Computed values

| formula | space group | case | theory | result |
|---|---|---|---|---|
| CuMn2InTe4 | I-42m | - | B3LYP | calculated electronic band gap 2.0 eV |
| ordered Mg0.8Zn0.2O | I4/mmm | (001) in-plane biaxial strain of +1.2% | DFT-r2SCAN | cell parameter a 3.016 angstrom; c-axis lattice parameter 20.89 angstrom; mass per unit volume 4.242 g/cc; average distance from each atom to its closest neighbor 2.082 angstrom; shortest bond length from O to its first coordination sphere 2.072 angstrom; maximum distance from O to its first-shell neighbors 2.133 angstrom |
| SrLaYF8 | C2 | - | SCAN+rVV10 | calculated electronic band gap 7.5 eV |
| CdGdPtGe2 | F222 | - | PBEsol+SOC | average DOS within approximately ±0.4 eV of the Fermi level 0.689 states/eV per atom; largest local magnetic moment (spin contribution) 6.708 Bohr magnetons; maximum absolute local orbital moment 0.140 Bohr magnetons |